Calculated properties

| Formula | System | Theory | Remark | Zn 2p XPS binding energy shift vs. the mean over Zn atoms in the defect-free film [eV] |
|---|---|---|---|---|
| InGaZnO4 in the amorphous phase | Zn atom (neighbours O at 1.90, 1.91 and 1.98 Å; H at 1.70 Å; nearest metal Ga at 2.94 Å; 1.7 Å from the defect) at an O vacancy holding one H (charge -1; as H on metal; the missing O was bonded to 1 In, 1 Ga and 1 Zn; nearest metals Zn at 2.0 Å, In at 2.1 Å, Ga at 2.2 Å, Ga at 2.6 Å and Ga at 2.9 Å) | LAK ΔSCF on r²SCAN geometries | not checked against measurements; a learned potential made the glass; it may ionize in a larger cell; metals trap two of the electrons, and in HSE06 such forms are almost never as stable as charge +1; without the cell's charged background, about 0.2 eV higher per unit of positive charge | -0.17 |